DFT results

RhH(100) (Fm3̄m), terminated by RhH over RhH
functional: r²SCAN
surface energy: 1.46 J/m2